[r²SCAN] amorphous In-Ga oxide (In:Ga = 1:2), O atom (bonded to 3 Ga; to 1 In and 3 Ga without the defect; 2.48 Å from the defect) at an O vacancy holding two H (charge 0; as two H on metals; the missing O was bonded to 3 Ga; nearest metals Ga at 1.9 Å, Ga at 2.3 Å, Ga at 2.7 Å, Ga at 3.0 Å and Ga at 3.3 Å) (remark: such values missed their lab check; a learned potential made the glass; includes a lasting rearrangement of the glass): quadrupole coupling C_Q of ¹⁷O = 4.36 MHz, field-gradient asymmetry η = 0.87